Simulation summary

We ran DD-RSH-CAM on Zn substituting for Mo (ZnMo) in 2H-MoS2 [#194] (remark: this charge state isn't settled) and found that its distance from the Zn atom to its nearest neighbour, S (charge -4) is 2.44 Å and its displacement of the Zn atom from the lattice site (charge -4) is 0.02 Å.